Simulation summary

[r2SCAN+rVV10] α-cristobalite SiO₂(101) with a single-silanol density of 4.9 nm⁻², band of the bend of OH bonded to Si (mixed with the Si-O stretch of OH bonded to Si; motion of the slab's own bonds; 5 modes per cell) at the reacting site after the step Hf-O-H* + ZrCl4 → Hf-O-ZrCl3* + HCl (earlier: HfCl4 binds at O-H and loses Cl as HCl, then H2O replaces the grafted group's Cl with OH, releasing HCl (three times)), A_cell = 1.6 nm² (remark: such values missed their lab check in r2SCAN+rVV10; the product may have lower forms): intensity-weighted average harmonic wavenumber = 907 cm-1